Computed values

Q: What does hybrid DFT (HSE06) give for ZrCu₃NaTe₂S₂ (space group Cmm2, no. 35) (remark: doubtful)?
A: The effective mass of electrons is 1.01 m₀.

Q: What does EAM (force field) give for a (100)-oriented surface of W-Pd compound WPd₃ (space group I4/mmm, no. 139) (5.8-Å-thick slab)?
A: The surface formation energy is 1.7 J/m².

Q: What does r²SCAN+D3(BJ) give for a 2D form of CaPS₃ (space group R3̄, no. 148) (layer count 4)?
A: The effective mass of electrons is 0.63 m₀.

Q: What does DFT (PBEsol) give for cadmium zinc tin selenide (CdZnSnSe₄) (space group I4̄, no. 82)?
A: The theoretical widest gap in the density of states around EF is 0.780 eV and the theoretical gap between the highest occupied and lowest unoccupied levels is 0.780 eV.

Task: estimate the DFT (PBEsol) result for a (010)-oriented surface of Ni-Ag-In compound NiAgIn₂ (space group Imm2, no. 44) (8.6-Å-thick slab) (remark: doubtful: the cells may differ in a second way, such as a distortion that only some of them made, so their differences needn't come from the stated change).
Answer: surface formation energy 1.0 J/m²

Task: estimate the AM05 result for a neutral missing titanium atom (next to 6 C) in Ti₄C₃N (space group Pm3̄m, no. 221) (cell size N_atoms = 32).
Answer: average DOS within approximately ±0.4 eV of the Fermi level 0.282 states/eV per atom

Task: estimate the SCAN+rVV10 result for a (001)-oriented surface of Sr-Ca-Rh compound SrCa₃Rh (space group P1̄, no. 2) (14.1-Å-thick slab) (remark: doubtful: it includes the strain energy of another functional's geometry).
Answer: surface formation energy 0.5 J/m²

Q: What does PET-OMAD-S+D3(BJ) (machine-learned potential) give for Ag2CuPS4 (space group I-4)?
A: The elastic stiffness c44 is 11.64 GPa, the Voigt-Reuss-Hill Poisson ratio ν_VRH is 0.421, the polycrystalline P-wave velocity is 4.504 km s⁻¹, the vt (polycrystal) is 1.660 km s⁻¹ and the θD from the mean sound velocity is 211.9 K.

Q: What does DFT (r2SCAN) give for a thin film exposing the (110) face of calcium zinc germanide (Ca₅Zn₄Ge) (approximately 10 Å thick, indexed in the ordered unit cell, with Sr on the outermost Ca sites)?
A: The vacuum work function is 2.7 eV.

Q: What does DFT-LDA give for a (100)-oriented surface of indium gallium aluminum phosphide (InGaAl₃P₅) (space group Imm2, no. 44) (7.8-Å-thick slab) (remark: doubtful: it includes the strain energy of another functional's geometry)?
A: The surface formation energy is 1.0 J/m².

Q: What does N12 give for the (100) surface of CaPdAlSi2 (space group I-4m2) (4.1 Å film)?
A: The vacuum work function is 3.6 eV.

Q: What does GAM give for barium selenide (Ba₂Se₃) (space group P1̄, no. 2) (remark: doubtful: it relaxed to a cell whose proportions differ from the given one's by over 8%)?
A: The V/N is 37 Å^3/atom.

Q: What does SCAN+rVV10 give for a (001)-oriented surface of hafnium selenide (Hf₃Se₄) (space group C2/m, no. 12) (11.8-Å-thick slab)?
A: The theoretical band gap is 0.0 eV.

Task: estimate the HISS result for magnesium cadmium sulfide (MgCdS₂) (space group Pmc2₁, no. 26).
Answer: theoretical minimum vertical band gap 3.752 eV

Q: What does DFT-LDA give for gallium aluminum phosphide (Ga₂AlP₃) (space group C222, no. 21)?
A: The theoretical band gap is 1.5 eV.

Task: estimate the r²SCAN+rVV10 result for a (010)-oriented surface of V-Pd compound VPd₅ (space group Cmmm, no. 65) (22.8-Å-thick slab).
Answer: theoretical band gap 0.0 eV

Q: What does hybrid DFT (HSE06) give for rhodium chromium rhenium arsenide (Rh₆CrReAs₈) (space group Cm, no. 8)?
A: The theoretical band gap is 0.0 eV.

Q: What does optB88-vdW give for titanium gallium silicide (Ti₆GaSi) (space group P6̄m2, no. 187)?
A: The average DOS within approximately ±0.4 eV of the Fermi level is 1.027 states/eV per atom.

Task: estimate the hybrid DFT (HSE06) result for a neutral F vacancy (site 1 of 2) in KBaVF6 (space group P3m1) (27-atom cell, from the pure elements) (remark: doubtful: it includes the strain energy of another functional's geometry).
Answer: formation enthalpy 5.8 eV

Q: What does WC give for a (100)-oriented surface of Rh-Pt compound RhPt₃ (space group I4/mmm, no. 139) (9.7-Å-thick slab) (remark: doubtful: it includes the strain energy of another functional's geometry)?
A: The surface formation energy is 2.5 J/m².

Task: estimate the r²SCAN+D3(BJ)-ATM result for a neutral Ru vacancy in RuRh3Al4 (space group Pmmm) (32-atom cell).
Answer: average DOS within approximately ±0.4 eV of the Fermi level 0.241 states/eV per atom

Q: What does DFT (r2SCAN) give for the Hf-Ni-Au compound Hf₂Ni₂Au (space group P4/mbm, no. 127)?
A: The average DOS within approximately ±0.4 eV of the Fermi level is 0.579 states/eV per atom.

Task: estimate the DFT (PBEsol) result for a (110)-oriented surface of lithium gold sulfide (LiAuS₂) (space group C2/m, no. 12) (12.6-Å-thick slab).
Answer: E_vac − E_CBM 5.2 eV

Task: estimate the DFT (r2SCAN) result for a neutral native lanthanum interstitial in Sr-La-Ir compound SrLaIr (space group P3m1, no. 156) (cell size N_atoms = 27).
Answer: average DOS within approximately ±0.4 eV of the Fermi level 0.635 states/eV per atom

Task: estimate the MN12-SX result for neutral yttrium on the scandium site in yttrium scandium arsenide (Y₅Sc₃As₈) (space group R3̄m, no. 166) (cell size N_atoms = 32).
Answer: theoretical widest gap in the density of states around EF 0.202 eV and theoretical gap between the highest occupied and lowest unoccupied levels 0.202 eV

Task: estimate the WC result for a vanadium atom occupying a lanthanum lattice site in hexagonal lanthanum(III) oxide (space group P3̄m1, no. 164) (sublattice concentration 1/18).
Answer: net spin magnetisation per cell 2 μ_B and largest atomic spin magnetic moment 1.739 μ_B

Q: What does vdW-DF-C09 give for a (101̄0)-oriented surface of Y-Rh-Ga compound Y₂RhGa₃ (space group P6₃/mmc, no. 194) (4.7-Å-thick slab)?
A: The vacuum work function is 2.6 eV.

Task: estimate the DFT (PBEsol) result for a hafnium atom occupying a titanium lattice site in Ti-Co-Pd compound Ti₂CoPd (space group P4/mmm, no. 123) (sublattice concentration 1/16).
Answer: average DOS within approximately ±0.4 eV of the Fermi level 1.149 states/eV per atom, spin polarization near the Fermi level 3.22 % and largest atomic spin magnetic moment 0.213 μ_B

Q: What does HSEsol give for a sheet of NbW2S4Te2 (space group Cm) (1 layer)?
A: The theoretical band gap is 0.0 eV.

Q: What does DFT (PBEsol) give for a lead atom occupying a silicon lattice site in calcium iridium silicide (CaIr₂Si) (space group I4₁/amd, no. 141) (sublattice concentration 1/8)?
A: The average DOS within approximately ±0.4 eV of the Fermi level is 0.471 states/eV per atom.

Task: estimate the DFT (PBEsol) result for a (010)-oriented surface of barium cobalt nitride (Ba₂CoN₂) (space group C2/m, no. 12) (8.4-Å-thick slab).
Answer: surface formation energy 0.6 J/m²

Task: estimate the DFT (PBEsol) result for a (0001)-oriented surface of Ta-Co compound TaCo₃ (space group P6₃/mmc, no. 194) (10.3-Å-thick slab).
Answer: average nearest-neighbor distance ⟨dNN⟩ 2.466 angstrom, vertical distance between the film's topmost and bottommost nuclei 8.214 angstrom and shortest interatomic distance 2.420 angstrom